V2ZrSrO8 (space group No. 82), temperature: 300; Boltzmann equation in PET-OMat (on a structure that the potential relaxed and DFT didn't); κ-weighted median phonon MFP (MLIP, BTE, 300 K): 4.3 nm
InNa2O2F (space group No. 164), temperature: 300; Boltzmann equation in PET-MAD (on a structure that the potential relaxed and DFT didn't); κ-weighted median phonon MFP (MLIP, BTE, 300 K): 16.7 nm